First-principles data

With MACE-MPA-0+D3(BJ) (machine-learned potential), we obtain for a two-dimensional crystal of BiSbTe3 (space group C2/m, No. 12) (2 ML) a cleaving energy of 0.49 J m⁻².

With rev-vdW-DF2, we obtain for a two-dimensional crystal of α-GeSe (4 ML) (remark: doubtful) a cleaving energy of 0.45 J m⁻².

Calculations on a two-dimensional crystal of InTe (space group P63/mmc, No. 194) (2 ML) with PBE+D3(BJ) yield a cleaving energy of 0.30 J m⁻².

Calculations on a two-dimensional crystal of BiSbSeTe2 (space group P21/m, No. 11) (2 ML) with r²SCAN+D3(BJ) yield a cleaving energy of 0.31 J m⁻².

Calculations on a two-dimensional crystal of NiSe (space group P4/nmm, No. 129) (2 ML) with LDA yield a cleaving energy of 0.60 J m⁻².

With r²SCAN+D3(BJ), we obtain for a two-dimensional crystal of HfSSe (space group P21/m, No. 11) (3 ML) a cleaving energy of 0.34 J m⁻².

With r²SCAN+D4, we obtain for a two-dimensional crystal of BiITe (space group P63mc, No. 186) (4 ML) a cleaving energy of 0.22 J m⁻².

With MACE-MPA-0+D3(BJ) (machine-learned potential), we obtain for a two-dimensional crystal of SSeSn (space group P21/m, No. 11) (number of layers: 1) a cleaving energy of 0.37 J m⁻².

Calculations on a two-dimensional crystal of ordered Sb2S0.5SeTe1.5 (space group Cm, No. 8) (3 ML) with PET-MAD-S 1.6+D3(BJ) (machine-learned potential) yield a cleaving energy of 0.33 J m⁻².

Calculations on a two-dimensional crystal of HfSe4Sn (space group C2/m, No. 12) (2 ML) with PBE+D3(BJ) yield a cleaving energy of 0.40 J m⁻².

With PBE+D3(BJ), we obtain for a two-dimensional crystal of SeTeW (space group Pm, No. 6) (3 ML) a cleaving energy of 0.60 J m⁻².

With PET-MAD-S 1.6+D3(BJ) (machine-learned potential), we obtain for a two-dimensional crystal of 3R-MoSe2 (4 ML) a cleaving energy of 0.47 J m⁻².

Calculations on a sheet of Hf2TiSnS8 (space group Pm) (1 layer) with PBE+D3(BJ) yield a cleaving energy of 0.39 J m⁻².

Calculations on a two-dimensional crystal of ordered GeS0.5Se0.5 (space group Pmc21, No. 26) (number of layers: 1) with rVV10 yield a cleaving energy of 0.50 J m⁻².

With PBE+D3(BJ), we obtain for a two-dimensional crystal of PtS4Sn (space group C2/m, No. 12) (2 ML) a cleaving energy of 0.40 J m⁻².

Calculations on a two-dimensional crystal of HfSe6SnZr (space group Cm, No. 8) (number of layers: 1) with PBE+D3(BJ) yield a cleaving energy of 0.38 J m⁻².

Calculations on a two-dimensional crystal of ordered InTe0.25Se0.5S0.25 (space group Pm, No. 6) (2 ML) with PBE+D3(BJ) yield a cleaving energy of 0.29 J m⁻².

Calculations on a two-dimensional crystal of CrGeTe3 (space group R-3, No. 148) (2 ML) with PET-OMat-S+D3(BJ) (machine-learned potential) yield a cleaving energy of 0.44 J m⁻².

Calculations on a two-dimensional crystal of CSi (space group P-6m2, No. 187) (3 ML) with rev-vdW-DF2 yield a cleaving energy of 0.48 J m⁻².

With PBE+D3(BJ), we obtain for a two-dimensional crystal of Hf4PtS8Se2 (space group Cm, No. 8) (number of layers: 1) a cleaving energy of 0.41 J m⁻².

Calculations on a two-dimensional crystal of SSeZr (space group P3m1, No. 156) (2 ML) with MACE-MPA-0+D3(BJ) (machine-learned potential) yield a cleaving energy of 0.44 J m⁻².

With rev-vdW-DF2, we obtain for a two-dimensional crystal of ClOTi (space group Pmmn, No. 59) (2 ML) a cleaving energy of 0.22 J m⁻².

Calculations on a sheet of MoReS4 (space group Pm) (2 layers) with r²SCAN+rVV10 yield a cleaving energy of 0.42 J m⁻².

With LDA, we obtain for a two-dimensional crystal of CdCl2 (space group R-3m, No. 166) (2 ML) a cleaving energy of 0.11 J m⁻².

Calculations on a sheet of TiSSe (space group P3m1) (1 layer) with LDA yield a cleaving energy of 0.31 J m⁻².

Calculations on a sheet of As2S3 (space group P21/c) (2 layers) with MACE-MPA-0+D3(BJ) (machine-learned potential) yield a cleaving energy of 0.34 J m⁻².

With PBE+D3(BJ), we obtain for a two-dimensional crystal of ordered Bi2S0.5Se2.5 (space group Pm, No. 6) (2 ML) a cleaving energy of 0.39 J m⁻².

Calculations on a two-dimensional crystal of MoSeTe (space group P63mc, No. 186) (3 ML) with PET-OMAD-S+D3(BJ) (machine-learned potential) yield a cleaving energy of 1.05 J m⁻².

With MACE-MPA-0+D3(BJ) (machine-learned potential), we obtain for a two-dimensional crystal of PtS2 (space group P-3m1, No. 164) (number of layers: 1) a cleaving energy of 0.66 J m⁻².

Calculations on a two-dimensional crystal of monoclinic InSe (2 ML) with PET-OMat-S+D3(BJ) (machine-learned potential) yield a cleaving energy of 0.50 J m⁻².

Calculations on a sheet of α-SnSe (space group Pnma) (1 layer) with rev-vdW-DF2 (remark: doubtful) yield a cleaving energy of 0.48 J m⁻².

With LDA, we obtain for a two-dimensional crystal of ordered Ge0.5Si0.5CrTe3 (space group R3, No. 146) (2 ML) a cleaving energy of 0.20 J m⁻².